DFT results

We ran HSE06+rVV10 on r2SCAN+rVV10 geometries on one Y atom on a free-standing trigonal-prismatic (1H) MoS2 monolayer lacking one S atom in the upper face and the S atom directly beneath it (remark: the same calculation in r2SCAN+rVV10 missed its lab check) and found that its −ΔE_ads at the most stable site, relative to the free atom is 5.81 eV, its energy of the transition state for crossing the sheet, with the free atom as zero is -1.37 eV, its energy of the lowest-energy site referenced to the adatom on the pristine sheet is -3.22 eV and its transition-state energy for passing through the sheet, relative to an adatom on the pristine sheet is 1.22 eV.
When the W_Cu-N_i pair in copper (Cu) (Fm-3m) (separated by 4.10 Å, 1 host atom adjacent to both, 6 Cu around N, 108-site supercell) is calculated with r2SCAN, the change in relaxation volume upon pair formation is 0.1 Å³, the largest displacement among the host lattice atoms is 0.17 Å, the q_Bader(W) is 0.56 e, the d_min(W-Cu) is 2.53 Å, the distance of the tungsten atom from its nominal lattice position is 0.04 Å and the q_Bader(N) is -1.21 e.
When the reaction O-H* + Zr(NMe2)4 → O-Zr(NMe2)3* + HNMe2 (Zr(NMe2)4 = tetrakis(dimethylamido)zirconium) at a full inhibitor layer of (dimethylamino)trimethylsilane (bound by SiMe3(NMe2) + H* → SiC3H9* + C2H7N; 2.8 per nm²), less one molecule per cell, on amorphous SiO2 with 4.1 OH/nm² (simulation cell cross-section 1.45 nm²) is calculated with r2SCAN+rVV10 (remark: not checked against measurements; from a constrained structure, not a true saddle; one patch of a glass that a learned potential made; the slab has a lower form), the ΔETS (vs. separated reactants) is -0.61 eV and the transition-state energy relative to the adsorbed state is 0.16 eV.
When (cyclopentadienyl)tris(dimethylamido)hafnium adsorbed on a full inhibitor layer of acetic acid (bound by AcOH + NH2* → C2H3O2* + NH3; 4.3 per nm²), less one molecule per cell, on a-Si3N4 with 4.3 NH2/nm² and 4.3 NH/nm² (simulation cell cross-section 1.16 nm²) is calculated with transition-state theory on HSE06-D3(BJ)//r2SCAN+rVV10 (remark: not checked against measurements; one patch of a glass that a learned potential made; the slab has a lower form; with estimated vibrations), the Arrhenius activation energy of molecular desorption at 250 °C is 0.81 eV, the log10 of the molecular desorption rate constant in s⁻¹ at 150 °C is 9.5, the log10 of the molecular desorption rate constant in s⁻¹ at 250 °C is 11.3 and the log10 of the molecular desorption rate constant in s⁻¹ at 350 °C is 12.6.
We ran TASK on r2SCAN+rVV10 geometries on 2H-stacked WS2 (P63/mmc) in which arsenic substitutes for 1% of the sulfur atoms (impurity density 3.7×10²⁰ cm⁻³) (layered bulk, neutral dopants in a periodic supercell, undoped r2SCAN+rVV10 lattice parameters, without SOC) (remark: not checked against measurements) and found that its dopant scattering strength for holes 0.34 eV from the band edge at scattering vector 0.46 Å⁻¹, as rms matrix element times cell volume is 97 eV Å³.
We ran r2SCAN on a Ga atom (bonded to 5 O; 2.98 Å from the defect) at interstitial H (charge -1; as a hydroxyl; nearest metals Zn at 2.5 Å, In at 2.5 Å, Zn at 2.6 Å, Zn at 2.6 Å and In at 2.7 Å) in amorphous In-Ga-Zn oxide (In:Ga:Zn = 1:1:4) (remark: not checked against measurements; a learned potential made the glass; it may ionize in a larger cell; metals trap two of the electrons, and in HSE06 such forms are almost never as stable as charge +1; includes a lasting rearrangement of the glass; without the cell's charged background, about 0.2 eV higher per unit of positive charge; with the core hole its sign may differ) and found that its initial-state ΔBE(Ga 1s) vs. the Ga mean in the defect-free film is 0.21 eV and its defect-induced initial-state shift in the Ga 1s binding energy of the same atom is 0.08 eV.
When gaseous GeH2Me2 (name: dimethylgermane) is calculated with r2SCAN-D4//ωB97X-D3(BJ) (remark: not checked against measurements), the vertical ionisation energy (VIE) is 10.44 eV and the AIE is 9.44 eV.
When atomic Cl adsorbed on hydroxylated MgO(111), with 13.1 bridging OH per nm² (coverage 1.09 per nm²) is calculated with RPBE-D3//r2SCAN+rVV10 (remark: not checked against measurements; the gap nearly closes, so it's sensitive to the cell and method), the adsorption energy E_ads (negative = exothermic) is -1.59 eV and the adsorption energy per half Cl2 molecule consumed, free Cl2 as reference is -0.29 eV.